Calculations on a Hf atom (in C6H16HfN2; bonded to 2 N, and to 3 O of the surface) of the adsorbed product of the step O-H* + O-Hf(NEtMe)3* → (O)2Hf(NEtMe)2* + HNEtMe (earlier: Hf(NEtMe)4 binds at O-H and loses NEtMe as HNEtMe) on amorphous HfO₂ with 6.7 OH groups/nm² (coverage 0.84 per nm²) with HSE06 ΔSCF on r2SCAN+rVV10 geometries (remark: not checked against measurements; one small patch, and a learned potential made the glass; the product may have lower forms; less sure for a transition metal in a compound) yield a chemical shift of the Hf 4f7/2 binding energy relative to hafnium bonded to 4 nitrogen atoms in gaseous tetrakis(ethylmethylamido)hafnium of 0.05 eV.